* β-Ga2O3, W-on-Ga substitution, charge 0, spin 3/2, on the Ga site with 6 O at a mean 2.00 Å, about Cs symmetry, nucleus: Ga with 4 O at 1.83 to 1.87 Å, 3.43 Å from the atom with the most spin, mean of 2 alike: HSE06 (remark: the isotropic part lacks core polarization) isotropic ⁶⁹Ga hyperfine coupling a 14.9 MHz, axial ⁶⁹Ga hyperfine coupling b (A∥ = a + 2b) 0.66 MHz
* wurtzite GaN (P63mc), Be on Ga's site next to Fe on Ga's site, charge -1, spin 5/2, about C1 symmetry, nucleus: Ga with 4 N at 1.93 to 1.97 Å, 3.12 Å from the atom with the most spin, mean of 2 alike: DD-PBE0 on HSE06 geometries (remark: the isotropic part lacks core polarization) isotropic ⁶⁹Ga hyperfine coupling a 10.1 MHz, axial ⁶⁹Ga hyperfine coupling b (A∥ = a + 2b) 1.15 MHz
* ZB GaAs, vacancy on the Ga sublattice next to antisite As on the Ga sublattice, charge -2, spin 1/2, about Cs symmetry, nucleus: Ga with 4 As at 2.44 to 2.49 Å, 10.07 Å from the atom with the most spin: HSE06 (remark: rough, as it's sensitive to the k-mesh; the isotropic part lacks core polarization) isotropic ⁶⁹Ga hyperfine coupling a 40.3 MHz, axial ⁶⁹Ga hyperfine coupling b (A∥ = a + 2b) 1.86 MHz